Calculations on LaAgZn3 (Cmcm) with r2SCAN meta-GGA yield a magnetic moment of 0.00 Bohr magnetons per atom.
With r²SCAN+U, we obtain for Li2AlMoO4 (P4122) a magnetic moment of 0.00 Bohr magnetons per atom.
Calculations on Ca11N8 (P-1) with r2SCAN meta-GGA yield a magnetic moment of 0.00 Bohr magnetons per atom.
Calculations on Co2ReSn (Fm-3m) with r2SCAN meta-GGA yield a magnetic moment of 1.25 Bohr magnetons per atom.
With r2SCAN meta-GGA, we obtain for Fe4IrAl8 (I4/mmm) a magnetic moment of 0.00 Bohr magnetons per atom.
With r²SCAN+D4, we obtain for PtSe2 (P21/c) a magnetic moment of 0.00 Bohr magnetons per atom.
With r2SCAN meta-GGA, we obtain for HoAuIn (P-62m) (remark: 4f moments left out) a magnetic moment of 0.00 Bohr magnetons per atom.
With r2SCAN meta-GGA, we obtain for NiPS (P2/c) a magnetic moment of 0.00 Bohr magnetons per atom.
Calculations on GdRh2Pb (Fm-3m) with r2SCAN meta-GGA yield a magnetic moment of 1.97 Bohr magnetons per atom.
With r2SCAN meta-GGA, we obtain for K2HfS3 (Cmc21) a magnetic moment of 0.00 Bohr magnetons per atom.
Calculations on LiB3F10 (P1) with r2SCAN meta-GGA yield a magnetic moment of 0.00 Bohr magnetons per atom.
Calculations on NaY2C (P63/mmc) with r2SCAN meta-GGA yield a magnetic moment of 0.39 Bohr magnetons per atom.
Calculations on ErCrB4 (Cmmm) with DFT (PBE) (remark: 4f moments left out) yield a magnetic moment of 0.00 Bohr magnetons per atom.
Calculations on Ba2NiSbO6 (Fm-3m) with r²SCAN+U yield a magnetic moment of 0.10 Bohr magnetons per atom.
With r²SCAN+rVV10, we obtain for Tl2Ag2ICl3 (Fmm2) a magnetic moment of 0.00 Bohr magnetons per atom.
Calculations on Fe3CrO6 (Pc) with HSE06 hybrid DFT yield a magnetic moment of 0.00 Bohr magnetons per atom.
With DFT (PBE), we obtain for CoFe2S4 (Fd-3m) a magnetic moment of 0.19 Bohr magnetons per atom.
With r2SCAN meta-GGA, we obtain for MnAg9O2 (P-3m1) a magnetic moment of 0.00 Bohr magnetons per atom.
With DFT (PBE), we obtain for CeVO3 (Pnma) a magnetic moment of 0.60 Bohr magnetons per atom.
Calculations on K3ZnH5 (I4/mcm) with r²SCAN+rVV10 yield a magnetic moment of 0.00 Bohr magnetons per atom.
With r2SCAN meta-GGA, we obtain for BaLu2ZnO5 (Pmmn) a magnetic moment of 0.00 Bohr magnetons per atom.
With r2SCAN meta-GGA, we obtain for K2ZrSiO5 (P4/nmm) a magnetic moment of 0.00 Bohr magnetons per atom.
Calculations on BaAlPH2 (Pnma) with r²SCAN+rVV10 yield a magnetic moment of 0.00 Bohr magnetons per atom.
With r²SCAN+rVV10, we obtain for orthorhombic BaCu2Se2 a magnetic moment of 0.00 Bohr magnetons per atom.